Computed values

Task: estimate the scalar-relativistic LDA result for an isolated system of one neutral iridium atom and one neutral mercury atom (lowest electronic state found, unrestricted calculation) (remark: unlike r2SCAN's).
Answer: net number of unpaired spins (2.2 Å apart) 1

Q: What does ωB97M-V without VV10//ωB97X-D3(BJ) give for gaseous SiI4 (name: silicon tetraiodide) (remark: not checked against measurements)?
A: The mean static electronic polarizability is 24.4 Å³.